First-principles data

Ta2PtTe7 (No. 12)
functional: r2SCAN+D4
formation energy: -0.40 eV/atom

chalcopyrite CuBSe2, face: (0 0 1)
functional: r2SCAN, with faces that a learned potential relaxed and DFT didn't
formation energy of a 5 nm particle, from slabs that a learned potential relaxed and DFT didn't: -0.111 eV per atom

Hf6In2N (Fm-3m)
functional: r2SCAN
formation energy: -0.55 eV/atom

Ag2HgSiTe2Se2 (No. 5), Al interstitial (Al_i)
functional: the study of a defect in HSE06 (with r2SCAN+rVV10's lattice and size correction)
defect's deepest level by HSE06, from the nearer band edge: 0.32 eV

CoMn2Ti2S8 (No. 12)
functional: r2SCAN
volume: 17.6 Å³/atom

Mg2BN2Cl (No. 15)
functional: HSE06
computed least direct gap: 5.26 eV

ZnIn2SnAs4 (No. 121), neutral Zn vacancy defect (Vac_Zn)
functional: r2SCAN+rVV10
change of the net moment by a vacancy: 0.00 μB

Th4GeAs3(100) surface (No. 221)
functional: RPBE
adsorption energy of whole N2 in RPBE: -0.16 eV

CuGeAs2 (I-42d), (001) surface
functional: RPBE
adsorption energy of H by RPBE: -0.07 eV
adsorption energy of S by RPBE: -0.63 eV
adsorption energy of H less that of S by RPBE: 0.56 eV

pyrochlore lanthanum dititanate(111) surface
functional: r2SCAN+rVV10
remark: may be polar
surface energy: 1.35 J/m2

ordered Ga0.25Al1.75O3 (No. 148), Mn at the Ga position (Mn_Ga)
functional: r2SCAN, against HSE06's band edges
defect's donor level, below the conduction-band bottom: 4.18 eV
defect's acceptor level, above the valence-band top: 4.18 eV
defect's deepest level, from the nearer band edge: 3.22 eV

Cu5Si2(191) surface (No. 63)
functional: r2SCAN
surface energy: 0.99 J/m2

Sc2Ir5AlB2 (No. 127)
functional: r2SCAN
volume: 13.2 Å³/atom

Sn7VO16 (No. 148)
functional: r2SCANh
remark: the magnetic order is undecided
net magnetic moment: 0.04 μB/atom

Ba7Sr8Sn(O2)16 (P1)
functional: r2SCAN0
net magnetic moment: 0.00 μB/atom

KRh2B2 (I4/mmm)
functional: r2SCAN
density: 4.94 g/cm³
energy above competing phases: 27 meV/atom
cohesive energy: 5.12 eV/atom
states at Fermi level: 0.23 per eV per atom